C36 Laves phase TaCo2: calculated and measured properties

Lattice constant a: calculated: PBEsol 4.698 Å | expt.: 4.7 Å (γ, hexagonal); 4.747 Å (C36); 4.73 Å (C36)
Lattice constant c: calculated: PBEsol 15.32 Å | expt.: 15.47 Å (C36); 15.42 Å (γ, hexagonal)